DFT results

compound & space group & functional & result \\
\hline
Li$_{2}$In$_{4}$Bi$_{2}$SeS$_{3}$ & #5 & GGA-PBEsol & transverse sound velocity v$_{t}$ of the polycrystalline aggregate 1.572 km/s; Debye temperature Θ$_{D}$ from the average sound velocity 174.2 K \\
indium tin selenide (InSn$_{3}$Se$_{4}$) & #123 & r²SCAN & ΔE$_{f}$ -0.43 eV/atom \\